compound  symmetry  functional  result
Ni$_6$OF$_{11}$  Cm  r2SCAN+U  elastic stiffness C46 15.9 GPa
ScZr$_2$Cu$_3$Al$_3$  Amm2  DFT-r2SCAN  formation energy -0.48 eV per atom
LaAu(CO$_3$)$_2$  C2/c  DFT-r2SCAN  elastic stiffness C11 96.5 GPa; elastic stiffness C12 80.8 GPa; elastic stiffness C13 43.3 GPa; elastic stiffness C22 76.5 GPa; elastic stiffness C23 36.0 GPa; elastic stiffness C33 232 GPa
La$_2$AuGa  Amm2  DFT-r2SCAN  L* (CIELAB colour) 80; a* value -2; b* value 5; metric chroma C*$_{ab}$ 5